{"formula": "Ta2NbCo2Cu", "sg": "I4/mmm", "xc": "HSE06 hybrid DFT", "remark": "doubtful: the cells may differ in a second way, such as a distortion that only some of them made, so their differences needn't come from the stated change", "density of states within about 0.4 eV of the Fermi level [states/eV per atom]": 0.605, "energy of mixing from Ta3Co2Cu and Nb3Co2Cu in the P4/mmm structure [meV/atom]": -19.68}
{"formula": "MgZn2Se3", "sg": "I-4m2", "xc": "r2SCAN+D3(BJ)", "calculated smallest direct gap [eV]": 2.317}
{"formula": "AgCrTe2", "sg": "R-3m", "case": "(11-20) surface, 7.9 Å film", "xc": "r2SCAN meta-GGA", "mean distance to the nearest neighbour [Å]": 2.664, "distance between the film's outermost nuclei [Å]": 6.065, "shortest distance between two atoms [Å]": 2.635}
{"formula": "FeRh2Al8", "case": "(001)-oriented slab, ≈11-Å-thick layer with the outermost Al substituted by Ga, indices in the ordered crystal's lattice basis", "xc": "HISS", "remark": "doubtful", "spin polarisation near the Fermi level [%]": 7.85}